{"formula": "Sr₃Pd₂Pt₂Ga₄", "sg": "P3̄m1, No. 164", "xc": "r2SCAN", "position of the reflectivity dip [nm]": 400, "reflectance at the dip minimum [%]": 38}
{"formula": "Y₂Pt₆B", "sg": "P3̄m1, No. 164", "xc": "r2SCAN", "average volume per atom [A^3/atom]": 16.4}